Computed values

1. Ra2ScPaO6 (No. 225): r2SCAN formation enthalpy -3.6 eV atom⁻¹